Calculated properties

When Ti6CO2 (P-31m, trigonal) is calculated with DFT-r2SCAN, the volume is 12 Å³/atom.
When LaAuO (P4/nmm) is calculated with DFT-r2SCAN, the bulk modulus is 79 GPa.
We ran DFT-r2SCAN on SrCa2Zr6N9 (C2/m) and found that its shear modulus is 141 GPa and its Young's modulus E is 340 GPa.
We ran DFT-HSE06 on Tl4TiS4 (P2_1/m, monoclinic) and found that its computed smallest valence-to-conduction band separation at the same k-point is 2.40 eV.